Q: What does r²SCAN+rVV10//rev-vdW-DF2 give for the reaction Ni(Me-amd)2(g) + 5 AlH3(N(CH3)3)(g) → NiAl3(s) + 2 AlH2(Me-amd)(g) + 5 N(CH3)3(g) + 11/2 H2(g) (Me-amd: N,N'-dimethylacetamidinate) (remark: this method missed its lab check, putting depositions too far uphill)?
A: The thermodynamic driving force as ΔG of reaction at 200 °C, each gas at 1 bar is -7.81 eV, the thermodynamic driving force as ΔG of reaction at 300 °C, each gas at 1 bar is -8.61 eV and the thermodynamic driving force as ΔG of reaction at 400 °C, each gas at 1 bar is -9.42 eV.

Task: estimate the rev-vdW-DF2 result for the reaction 9/4 MoSi2(s) + Mo(PF3)6(g) → 11/4 MoP2(s) + 1/2 MoP(s) + 9/2 SiF4(g) (remark: this method missed its lab check, putting depositions too far uphill).
Answer: thermodynamic driving force as ΔG of reaction at 200 °C, each gas at 1 bar -16.69 eV, thermodynamic driving force as ΔG of reaction at 300 °C, each gas at 1 bar -17.16 eV and thermodynamic driving force as ΔG of reaction at 400 °C, each gas at 1 bar -17.63 eV